First-principles data

## Ir(111), with a quarter layer of O in fcc hollows (2×2), etch step *Ir + *OH + HBr(g) → *Ir-Br + H2O(g) (HBr turning OH into H2O; once the site has reacted with 1 HBr), lateral cell area of 1.02 nm²
r2SCAN+rVV10 results
remark: the reference surface relaxed to a lower form
length of the new Ir-Br bond in the product: 2.56 Å